Calculated properties

[PBE0] tetragonal InAlSb2 [P-4m2, no. 115], +0.8% [001] uniaxial strain: calculated min. direct gap = 1.918 eV
[HSE06@PBE] trigonal In2AlAs3 [P3m1, no. 156]: calculated min. direct gap = 0.902 eV